At the HSE06 level, Mo substituting for Hf in HfNb2P (space group Cmcm) (1 in 6) shows a substitution energy E_sub of 1.61 eV. According to SevenNet-0 (machine-learned potential), Ba substituting for Ti in Cu3Au-type Pt3Ti (1/8 substitution) has a substitution energy E_sub of 3.12 eV. According to N12, Sn substituting for Ge (site 1 of 3) in ordered Si0.5Ge0.5 (space group #187) (1/24 substitution) (remark: doubtful: it includes the strain energy of another functional's geometry) has a substitution energy E_sub of 0.50 eV. According to r²SCAN+SOC, Si substituting for Ga in GaTeY2 (space group #15) (1/10 substitution) (remark: doubtful: it includes the strain energy of another functional's geometry) has a substitution energy E_sub of -0.29 eV. At the r²SCAN+D3(BJ)-ATM level, Mo substituting for Ta (site 2 of 2) in O11SrTa4 (space group #182) (1/8 substitution) (remark: doubtful: it includes the strain energy of another functional's geometry) shows a substitution energy E_sub of 4.00 eV. According to SevenNet-0 (machine-learned potential), Ga substituting for Si in modified spinel zinc orthosilicate (1/4 substitution) has a substitution energy E_sub of 3.64 eV. According to PET-MAD-S 1.6 (machine-learned potential), Ta substituting for Hf in FeHf2V3 (space group #166) (1/8 substitution) has a substitution energy E_sub of -0.14 eV. At the PBEsol level, Sb substituting for Sn (next to 2 Ge and 2 Sn) in ordered Sn0.4Ge0.6 (space group #5) (1/12 substitution) shows a substitution energy E_sub of 0.48 eV. According to r2SCAN, Co substituting for Ru in Ir3Ru (space group #194) (1/6 substitution) has a substitution energy E_sub of 0.02 eV. At the HSE06 level, As substituting for Si (3-fold site) in Cu4Hf3Si4 (space group #12) (1/12 substitution) shows a substitution energy E_sub of 0.34 eV. According to BEEF-vdW, Na substituting for Ca in CaFe2Ni3 (space group #191) (1/6 substitution) (remark: doubtful: it includes the strain energy of another functional's geometry) has a substitution energy E_sub of 1.53 eV. At the r²SCAN+rVV10 level, As substituting for Si (site 2 of 3) in ordered Sn0.0625Ge0.75Si0.1875 (space group #156) (1/9 substitution) (remark: doubtful: it includes the strain energy of another functional's geometry) shows a substitution energy E_sub of 0.50 eV. At the r²SCAN+rVV10 level, Hf substituting for Zr in SiSn2Ti3Zr3 (space group #189) (1/9 substitution) (remark: doubtful: it includes the strain energy of another functional's geometry) shows a substitution energy E_sub of 0.29 eV. At the MS-B86bl level, Zr substituting for Ti (next to 12 Mn and 4 Ti) in GaMn8Ti3 (space group #156) (1/9 substitution) (remark: doubtful: it includes the strain energy of another functional's geometry) shows a substitution energy E_sub of 0.53 eV. At the HSE06 level, Cd substituting for Al in B8 aluminium arsenide (1/24 substitution) shows a substitution energy E_sub of 1.37 eV. According to HSE06, Pd substituting for Rh (4-fold site) in YRh6Si4 (space group P-6m2) (1 in 18) has a substitution energy E_sub of 0.25 eV. According to LDA, Ge substituting for Sb (next to 6 Se) in Sb2Se2Te (space group R3m) (1 in 14) (remark: doubtful: it includes the strain energy of another functional's geometry) has a substitution energy E_sub of 0.40 eV. At the r²SCAN+rVV10 level, Cu substituting for Sn in lanthanum stannate (space group #227) (1/8 substitution) (remark: doubtful: it includes the strain energy of another functional's geometry) shows a substitution energy E_sub of 6.18 eV. At the r2SCAN level, Mg substituting for Sr in BaPtSrZn (space group #160) (1/7 substitution) shows a substitution energy E_sub of 0.79 eV. At the PBEsol level, Ag substituting for In in TiAl3-type Pd3In (space group I4/mmm) (1 in 8) shows a substitution energy E_sub of 1.79 eV. At the PET-OMat-S (machine-learned potential) level, Se substituting for Ta in 1T-TaS2 (space group P-3m1) (1 in 9) (remark: doubtful: it includes the strain energy of another functional's geometry) shows a substitution energy E_sub of 4.21 eV. According to r²SCAN+rVV10, Na substituting for Ca in CaMgAsO4F (space group C2/c) (1 in 4) (remark: doubtful: it includes the strain energy of another functional's geometry) has a substitution energy E_sub of 5.96 eV. At the LDA level, Pb substituting for Mg in CMgTi3 (space group #221) (1/7 substitution) (remark: doubtful: it includes the strain energy of another functional's geometry) shows a substitution energy E_sub of -1.35 eV. According to r2SCAN, Pb substituting for Mo in Co12Mo2TiW (space group #187) (1/6 substitution) has a substitution energy E_sub of 2.65 eV.